Simulation summary

formula  symmetry  case  method  calculated band gap [eV]  lab value
orthorhombic Cs<sub>2</sub>AgW(SH)S<sub>4</sub>  Pmm2  -  HSE  1.45  -
orthorhombic K<sub>4</sub>TlAgS<sub>4</sub>  I222  -  HSE  2.36  -
trigonal SbTe<sub>2</sub>  P-3  no spin  r2SCAN+rVV10  0.35  -
wurtzite BeO  P63mc  -  HSE  9.58  band gap = 10.59 eV (ground-state structure, not zinc-blende)
chalcopyrite-type LiPN<sub>2</sub>  -  -  HSE  5.14  -
orthorhombic BiIrO<sub>3</sub>  Pnma  -  r2SCAN+rVV10  1.08  -
tetragonal ThOs<sub>4</sub>B<sub>4</sub>  P4<sub>2</sub>/n  -  r²SCAN  0.00  -
K3CS3Cl  R-3c  -  HSE  2.79  -
rhombohedral FeInO<sub>3</sub>  R3m  -  HSE  3.00  -
monoclinic SrTaSO<sub>7</sub>  Cm  -  r²SCAN  1.45  -
Mg2MnSnO6  P-1  -  r2SCAN+U+rVV10  2.79  -
orthorhombic MoMnSb<sub>2</sub>  Pmc2<sub>1</sub>  -  r2SCAN+rVV10  0.00  -